compound & symmetry & theory & result \\
\hline
rhombohedral Na3PuBr6 & #146 & r2SCAN+rVV10 & calculated direct band gap 1.11 eV; calculated band gap with SOC 0.95 eV \\
monoclinic Li6Gd(BO3)3 & #14 & HSE06 & calculated direct band gap 6.45 eV \\
Na10EuSn12 & I-43m & HSE06 & calculated direct band gap 1.05 eV; calculated band gap with SOC 0.80 eV \\
cubic La2AlRhO6 & #225 & r2SCAN & calculated direct band gap 1.83 eV \\
Rb3Np3TiS8 & R-3m & HSE06 & calculated direct band gap 0.42 eV \\
tetragonal Rb2NbBr4Cl2 & #139 & HSE06 & calculated direct band gap 1.62 eV \\
HgGaBr & P3m1 & HSE06 & calculated direct band gap 1.64 eV; calculated band gap with SOC 0.00 eV \\
hexagonal SrCdAsH & #186 & HSE06 & calculated direct band gap 1.84 eV; calculated band gap with SOC 1.75 eV \\
monoclinic MgCoMn3O8 & #12 & HSE06 & calculated direct band gap 3.08 eV \\
Na3InS3 & C2/c & HSE06 & calculated direct band gap 3.36 eV; calculated band gap with SOC 3.35 eV \\
triclinic C28H24HgN2O2S2 & #2 & HSE06 & calculated direct band gap 4.01 eV; calculated band gap with SOC 4.01 eV; calculated smallest direct gap including spin–orbit coupling (SOC) 4.02 eV \\
ordered inverse spinel Mg2TiO4 & - & HSE06 & calculated direct band gap 5.23 eV; calculated band gap with SOC 5.22 eV \\
Sr4Al6O12S & I-43m & HSE06 & calculated direct band gap 4.45 eV; calculated band gap with SOC 4.44 eV \\
cubic Y3Au3Sb4 & #220 & GW (G₀W₀@r2SCAN) & calculated direct band gap 1.11 eV; VBM quasiparticle weight Z 0.78; quasiparticle renormalization factor Z at the CBM 0.78; calculated band gap with SOC 0.90 eV; calculated smallest direct gap including spin–orbit coupling (SOC) 1.00 eV \\
monoclinic CuSc2(P2O7)2 & #14 & HSE06 & calculated direct band gap 4.27 eV \\
triclinic Mn5Ti(PO4)6 & #1 & HSE06 & calculated direct band gap 1.99 eV \\
orthorhombic TiPO4 & #62 & HSE06 & calculated direct band gap 3.15 eV \\
tetragonal Sr3MnO5 & #140 & HSE06 & calculated direct band gap 2.88 eV \\
monoclinic AgCu2F6 & #12 & HSE06 & calculated direct band gap 0.58 eV \\
triclinic Tl2CrTi2S6 & #2 & HSE06 & calculated direct band gap 1.11 eV; calculated band gap with SOC 1.10 eV \\
triclinic C10H6CoN6NaO8 & #2 & HSE06 & calculated direct band gap 3.76 eV; calculated band gap with SOC 3.72 eV \\
Ca2AgO3 & C2/m & HSE06 & calculated direct band gap 1.53 eV \\
K4Ru(NO2)6 & R-3 & HSE06 & calculated direct band gap 4.05 eV; calculated band gap with SOC 3.98 eV \\
hexagonal CeUH2Br4 & #187 & HSE06 & calculated direct band gap 2.41 eV \\